Within r2SCAN+rVV10, Ba2Sr2Bi2Se [I4/mmm] (remark: without LO-TO splitting) is found to have a maximum zone-center phonon frequency (no LO-TO splitting) of 261 cm^-1.